DFT results

KCrAs₂OSe₆ (space group #5) was studied in r2SCAN+rVV10, where its E_f equals -0.6 eV/atom.
Ti₂Fe₃Sn (space group #194) was studied in r2SCAN, where its E_f equals -0.2 eV/atom.
Within r2SCAN+U+rVV10, Na₆NiI₈ (space group #225) is found to have an E_f of -1.2 eV/atom.
Within r2SCAN+rVV10, IrV2Se6 (space group P-1) is found to have an E_f of -0.7 eV/atom.
Sr₂Ni₃Al₉ (space group #15) was studied in r2SCAN, where its E_f equals -0.4 eV/atom.
Within r2SCAN, Pt6Ag5 (space group C2/m) is found to have an E_f of 0.0 eV/atom.
Within r2SCAN+rVV10, SbTeAt (space group #12) is found to have an E_f of -0.2 eV/atom.
DyCo₂In (space group #51) was studied in r2SCAN, where its E_f equals -0.3 eV/atom.